Simulation summary

compound; space group; system; method; remark; result
gas-phase protolysis Ru(C2H5)Cp(CO)2 + H2O2 → Ru(OOH)Cp(CO)2 + C2H6; -; -; transition-state theory with Eckart tunneling on ωB97M-V//ωB97X-D3(BJ); this method missed its lab check on rates; "log10(k∞/k_coll) at 100 °C -32.2; log10(k∞/k_coll) at 200 °C -26.6; log10(k∞/k_coll) at 300 °C -22.8; log10(k∞/k_coll) at 400 °C -20.2"
LuOs2Si2; I4/mmm, tetragonal; (110)-oriented single crystal, current direction [1-11], completely diffuse boundary scattering at the surfaces; r2SCAN + a Boltzmann size-effect model; "not checked against measurements; its bulk resistivity comes from a calculation that missed its lab check"; "electrical resistivity at T = 295 K for a square cross-section interconnect line with 5 nm width 38.5 μΩ·cm; electrical resistivity at T = 295 K for a square cross-section interconnect line with 10 nm width 28.3 μΩ·cm; electrical resistivity at T = 295 K for a square cross-section interconnect line with 20 nm width 23.2 μΩ·cm"
lone Pd atom on otherwise adsorbate-free θ-TaN(0001) with Ta as the outermost layer; -; -; rev-vdW-DF2; -; "shortest adatom–Ta bond length at the saddle point of the hop with the lowest activation energy 2.56 Å; vertical distance above the clean surface's outermost atom at the saddle of the minimum-barrier hop 2.03 Å; Bader partial charge at the lowest-barrier hop's transition state -0.69 e; unsigned Hirshfeld spin moment of the adatom in the transition state for the easiest hop 0.00 μ_B"
hydroxylated monoclinic HfO2(-111) surface (2.3 terminal OH/nm², 2.3 bridging OH/nm²); -; "O atom (in C12H27HfO3; bonded to C and Hf, and to Hf of the surface; one of 2 alike) of the adsorbed product of the step O-H* + Hf(OtBu)4 → O-Hf(OtBu)3* + tBuOH, at a coverage of 0.76/nm²"; PBEsol ΔSCF on r2SCAN+rVV10 geometries; "not checked against measurements; the product may have lower forms"; core-level O 1s binding-energy shift (relative to O bonded to C and Hf in gaseous Hf(OtBu)4) 0.23 eV
the gas-phase dissociation AsHEt⁺ → AsH⁺ + C2H5; -; -; ωB97M-V//ωB97X-D3(BJ); not checked against measurements; energy change on dissociation at 0 K 3.96 eV
extra Ga atom in borosilicate glass with four B to 15 Si; -; q = +1, average of the lowest-energy sites of the cells; r²SCAN; "this method missed its lab check; the glass is a bond-switching model"; minimum interatomic distance to Ga 2.50 Å
Ga-N bond breaking by acid hydrolysis (H3O⁺, aqueous) in the Ga(OH)2(H2O)-NH2 cluster model of GaN; -; extra explicit H2O: 3, etchant: 1 mol/L, reaction type: hydrolysis; ωB97M-V/C-PCM//B3LYP-D4; "this method missed its lab check; the change with temperature is unreliable; the metal has fewer neighbors than in many solids, so may react far more easily than its film; the metal may hold too few waters; ωB97M-V's barriers on metals are below measured ones"; "log10 k (Eyring, per bond, k in s⁻¹, 80 °C, 1 M etchant) 6.7; log10 k (Eyring, per bond, k in s⁻¹, 160 °C, 1 M etchant) 6.0"
coincidence interface of tetragonal MoSi2(110) with N-terminated WC-type TaN(0001); -; lattices matched 4:9 by surface cells, in-plane rotation 0.1°, TaN lattice strained to fit by 2.8% and 2.5%; r²SCAN; "this method missed its lab check; an idealized interface; its electronic or magnetic state is unsure; the parted face is only metastable"; adhesion energy 2.63 J m-2
(Zn, Zr)-codoped w-AlN with Zn on 16.7% and Zr on 16.7% of cation sites; -; single-domain, fully relaxed Al32Zn8Zr8N48 supercell, one special quasi-random structure; r²SCAN; not checked against measurements; "elastic stiffness C11 313 GPa; elastic stiffness C12 140 GPa; elastic stiffness C13 120 GPa; elastic stiffness C33 266 GPa; elastic stiffness C44 93 GPa"
pair of neutral Al and Zr atoms in vacuum; -; head-on approach along the lowest potential curve found, at the stated c.m. energy; scalar-relativistic Hartree-Fock; not checked against measurements; "minimum approach distance at an energy of 1 eV 2.102 Å; minimum approach distance at an energy of 3 eV 1.930 Å; minimum approach distance at an energy of 10 eV 1.626 Å; minimum approach distance at an energy of 30 eV 1.331 Å; minimum approach distance at an energy of 100 eV 1.023 Å; minimum approach distance at an energy of 300 eV 0.740 Å"
gas-phase reaction Co(tmeda)Cl2 → Co(CH3N(CH2)CH2CH2N(CH3)CH3)Cl + HCl; -; tmeda: tetramethylethylenediamine; transition-state theory on ωB97M(2)//ωB97M-V with Lindemann falloff; "the same calculation in ωB97M-V missed its lab check on main-group rates; the saddle lies below the separated products; a ground state's spin is unsure; a bond opens before this saddle, over an unknown barrier"; decadic logarithm of the maximum rate coefficient in s⁻¹ at 300 °C in 100 Pa of N2 -8.3
Ir; Fm-3m, cubic; substitutional germanium; r2SCAN + defect scattering theory; -; residual resistivity per atomic percent in the dilute limit 4.07 μΩ cm per at.%
amorphous InGaZnO4; -; "In atom (neighbours O at 2.09, 2.11, 2.11, 2.20 and 2.39 Å; nearest metal Zn at 3.28 Å; 2.47 Å from the defect) at an O vacancy holding one H (charge 0; as H on metal; the missing O was bonded to 3 In and 1 Ga; nearest metals Ga at 1.7 Å, In at 2.0 Å, In at 2.3 Å, In at 2.5 Å and Ga at 3.4 Å)"; HSE06 on r2SCAN geometries; "a learned potential made the glass; this form is never the stable one in HSE06"; "s-projected atomic spin population (PAW sphere) 0.006 electrons; on-site p spin magnetisation within the PAW radius 0.002 electrons; l = 2 spin population in the atom's PAW augmentation sphere 0.001 electrons"
process AsN(g) + e⁻ → As⁺(g) + N(g) + 2e⁻; -; parent molecule: arsenic mononitride; ωB97M-V//ωB97X-D3(BJ); an atom's spin-orbit lowering may be too small; thermochemical threshold Eth(0 K) 14.27 eV
the gas-phase dissociative ionization e⁻ + AlMe(OEt) → AlMe⁺ + OEt + 2 e⁻; -; -; r2SCAN-D4//ωB97X-D3(BJ); "not checked against measurements; a structure keeps a stray imaginary mode"; thermochemical threshold Eth(0 K) 11.01 eV
reaction AlH2(dmap)* → AlH2* + dmap* on Al-terminated θ-CuAl2(001); -; dmap: 1-dimethylamino-2-propoxide; optB88-vdW//rev-vdW-DF2; this method puts whole depositions too far uphill; reaction energy relative to isolated adsorbed species, without coadsorbate interactions 0.30 eV